DFT results

ωB97M-V//ωB97X-D3(BJ) run on gas-phase dissociative ionization e⁻ + SiPh(OMe) → SiPh + OCH3⁺ (rearranged) + 2 e⁻ (remark: not checked against measurements) finished: thermodynamic threshold energy at 0 K = 11.88 eV
HSE06 on r2SCAN geometries run on non-crystalline In-Zn oxide of metal composition In:Zn = 1:2, O atom (bonded to 1 In and 3 Zn; 2.84 Å from the defect) at an O vacancy (charge 0; the missing O was bonded to 1 In and 3 Zn; nearest metals In at 1.9 Å, Zn at 2.0 Å, Zn at 2.5 Å, Zn at 2.6 Å and Zn at 3.3 Å) (remark: such values missed their lab check; a learned potential made the glass; the structure isn't a minimum in HSE06; includes a lasting rearrangement of the glass) finished: ¹⁷O NMR quadrupolar coupling parameter C_Q = 1.36 MHz
rev-vdW-DF2 run on α-Al2O3(0001)-supported W_3 cluster (bare support), lowest-lying isomer found, unreacted with the support (remark: the same calculation in r2SCAN+rVV10 missed its lab check; the flat form isn't level) finished: binding energy per atom relative to isolated adatoms (positive = bound) = 2.67 eV, detachment energy of one atom to an isolated adatom = 4.54 eV, E_form per atom (vs. bulk metal) = 3.54 eV, per-atom atomisation energy of the adsorbed cluster into gas-phase atoms, leaving the clean slab = 5.19 eV
ωB97M-V//ωB97X-D3(BJ) run on reaction CF2I2⁺(g, rearranged) → CF2I(g) + I⁺(g) (remark: not checked against measurements) finished: dissociation energy D_0 = 2.76 eV
r2SCAN+rVV10//rev-vdW-DF2 run on SiH2OH* fragmentation step giving SiH2* + OH* on an Ru(10-11) slab (remark: the same calculation in rev-vdW-DF2 missed its lab check; the barrier may be far too high, as the path may not begin at the reactant's lowest pose; no saddle, as the path falls straight to the products) finished: peak energy of the proposed reaction pathway with respect to the adsorbed reactant = 1.03 eV
HSE06 on r2SCAN geometries run on a-InGaZnO4 cooled at a rate of 270 × 10¹² K/s, O atom (bonded to 2 In and 2 Zn; 3.20 Å from the defect) at interstitial H (charge +1; as a hydroxyl; nearest metals Ga at 2.4 Å, In at 2.6 Å, In at 2.8 Å, Zn at 2.9 Å and Ga at 3.1 Å) (remark: such values missed their lab check; a learned potential made the glass) finished: ¹⁷O NMR quadrupolar coupling parameter C_Q = -2.41 MHz
optB88-vdW//rev-vdW-DF2 run on reaction Al(MeCp)Cl* → AlCl* + (MeCp)* on Al/Sc-terminated Al3Sc(111) (remark: this method puts whole depositions too far uphill) finished: surface reaction energy ΔE, each adsorbate in its own cell = -0.48 eV
rev-vdW-DF2 run on I atom transfer from adsorbed SiI3CH3 to the Si-terminated NbSi2(10-12) surface, leaving SiI2CH3* (remark: not checked against measurements; an adsorbed state has a lower form, perhaps behind a barrier) finished: surface reaction energy ΔE, each adsorbate in its own cell = -1.48 eV